Computed values

Ir thermal ALD on Ir(111) with IrCl(CO)₃ as the precursor and NH₃ as the co-reactant, doses: 10 Pa for 2 s then 100 Pa for 10 s, with 5 s purges / a mean-field microkinetic model on optB88-vdW//rev-vdW-DF2 (worse than guessing on published processes) (remark: this model missed its lab check; the model has no sink for the precursor's carbon, so any that stays limits growth; unlimited, CVD-like growth from an endless supply of gas) / net growth per cycle (GPC) of Ir at 300 °C 36 atoms/nm² / net growth per cycle (GPC) of Ir at 400 °C 2000 atoms/nm²